DFT results

We ran r2SCAN on ZnCrO4 (P21/c, monoclinic) and found that its B/G is 1.98, its vl is 4.50 km s⁻¹, its shear sound velocity is 2.47 km s⁻¹, its Debye-averaged speed of sound is 2.75 km s⁻¹, its T_Debye is 351 K and its κ_min is 0.96 W/(m K).
When CaYIr6B4 (Pmmm, orthorhombic) is calculated with r2SCAN, the elastic modulus c44 is 141 GPa, the elastic modulus c55 is 139 GPa and the elastic modulus c66 is 139 GPa.
When C5H6BiCl4N (Cc, monoclinic) is calculated with r2SCAN+rVV10, the computed energy band gap is 3.25 eV.
We ran r2SCAN on BaCaSi (P4/nmm) and found that its E above hull is 0.0 meV/atom, its cohesive energy (E_coh) is 3.47 eV atom⁻¹ and its volumetric mass density is 3.37 g/cm^3.